First-principles data

bond scission of adsorbed RuH(PF₃)₄ that gives Ru(PF₃)₄* and H* on ruthenium (0001) by rev-vdW-DF2 (remark: the barrier may be too low, as DFT didn't follow the whole path) => dTS(Ru-H), breaking bond 2.74 Å, abs(ν_imag) at the TS, rigid slab 581 cm⁻¹, Bader charge on the adsorbate in the transition state (net) -0.95 e, zero-point vibrational energy correction to the forward reaction barrier 0.03 eV